Computed values

## B2Ti3Zr [P-1], biaxially strained by +1.5% in the (100) plane
PET-MAD-S 1.6 (machine-learned potential) results
volume: 15 Å3/atom

## ReS3SeW, 2D slab, +2% uniaxial strain along the shortest lattice vector, other dimensions fixed
LDA results
density of electronic states g(E) within roughly 0.2 eV on either side of the Fermi level: 0.565 states/eV per atom

## In4Pd6SnPb [C2/m], -0.5% biaxial strain in the (100) plane
r2SCAN results
density of electronic states g(E) within roughly 0.4 eV on either side of the Fermi level: 0.297 states/eV per atom
energy difference ΔE with respect to the unstrained lattice: 0.425 meV per atom
direction-averaged in-plane stress σip (positive for tension): -0.726 GPa

## Co6RhRu3 [P3m1]
r2SCAN results
calculated bandgap energy: 0.0 eV